{"compound": "Y2PtSi3", "space_group": "P6/mmm", "system": "(10-10) surface, ending in PtSi over 2 Si", "method": "r2SCAN", "WF [eV]": 5.05}
{"compound": "Sb2Sc3Te(001) surface", "space_group": "Immm, #71", "system": "top layer half a plane of ScTe, then Sb", "method": "r2SCAN+rVV10", "WF [eV]": 3.36}
{"compound": "Cu7Ge(100) surface", "space_group": "Fm-3m, #225", "system": "top layer 4 Cu, then Cu3Ge", "method": "r2SCAN", "WF [eV]": 4.53}
{"compound": "Th6Mn23-type Fe23Zr6(110) surface", "system": "top layer half a plane of Fe, then Zr2Fe11", "method": "r2SCAN", "WF [eV]": 4.17}
{"compound": "Mg2Cu3Si", "space_group": "P63/mmc", "system": "(0001) surface, ending in half a plane of Mg over Si", "method": "r2SCAN", "WF [eV]": 4.17}
{"compound": "AsNb(001) surface", "space_group": "I4_1md, #109", "system": "top layer Nb, then As", "method": "r2SCAN", "WF [eV]": 3.94}
{"compound": "Sc4Pd2CuGa", "space_group": "R-3m", "system": "(0001) surface, ending in Cu over Sc", "method": "r2SCAN", "WF [eV]": 3.44}
{"compound": "B2CoIr5Mg2(001) surface", "space_group": "P4/mbm, #127", "system": "top layer Mg2CoB2, then 5 Ir", "method": "r2SCAN", "WF [eV]": 3.21}
{"compound": "InPd2Sc2(110) surface", "space_group": "P4/mbm, #127", "system": "top layer half a plane of In, then Sc", "method": "r2SCAN", "WF [eV]": 4.06}
{"compound": "AlLa2Ni2Zn3(001) surface", "space_group": "Cm, #8", "system": "top layer half a plane of Zn, then La", "method": "r2SCAN", "WF [eV]": 3.42}
{"compound": "Ge2HoMn2(001) surface", "space_group": "I4/mmm, #139", "system": "top layer Ho, then Ge and 2 Mn", "method": "r2SCAN", "WF [eV]": 2.67}
{"compound": "NiS8Ti4(100) surface", "space_group": "C2/m, #12", "system": "top layer 2 S, then Ti", "method": "r2SCAN", "WF [eV]": 5.21}
{"compound": "Rh3Sn5Tb2(001) surface", "space_group": "Cmc2_1, #36", "system": "top layer TbRh, then TbSn", "method": "r2SCAN", "WF [eV]": 3.48}
{"compound": "Al5Ca2Cu5(001) surface", "space_group": "Pmmm, #47", "system": "top layer CaAl, then Cu", "method": "r2SCAN", "WF [eV]": 3.47}
{"compound": "Al4C6Ti3(0001) surface", "space_group": "R-3m, #166", "system": "top layer Al, then C", "method": "r2SCAN", "WF [eV]": 3.79}
{"compound": "CuP3Si2(011) surface", "space_group": "Imm2, #44", "system": "top layer Cu, then P", "method": "r2SCAN", "WF [eV]": 5.21}